Calculated properties

At the DFT-r2SCAN level, vacancy-mediated tin diffusion in Al2Pt (space group Fm-3m, cubic) (on Al's site, paired with a vacancy of Al) (remark: not checked against measurements; activation energies built on it missed their lab check) shows a migration barrier (in all three dimensions) of 1.14 eV and a top of the highest hop in which the guest moves (above the lowest guest-vacancy pair) of 1.14 eV.
At the DFT-r2SCAN level, vacancy-mediated copper diffusion in NbSi2 (space group P6222, hexagonal) (on Nb's site, paired with a vacancy of Nb) (remark: not checked against measurements; an upper bound; activation energies built on it missed their lab check) shows a migration barrier (in all three dimensions) of 4.49 eV and a top of the highest hop in which the guest moves (above the lowest guest-vacancy pair) of 3.85 eV.